Simulation summary

Crystal & Symmetry & Case & Functional & Result \\
\hline
Cd$_4$PbS$_5$ & Imm2, #44 & - & r2SCAN & mean electron mass 0.69 electron masses \\
C$_{10}$H$_6$O$_2$ & P$\bar{1}$, #2 & - & rVV10 & mean electron mass 1.78 electron masses \\
Zn2SbTi3O8 & R-3m & on the lattice of Zn2SbNi3O8 & optPBE-vdW & density of states within about 0.4 eV of the Fermi level 0.464 states/eV per atom \\
Mn2GeSe4 & I-42m & -2.4% uniaxial strain along [001] & HSE06 & computed smallest direct gap 2.449 eV; largest spin moment on one atom 4.341 μB \\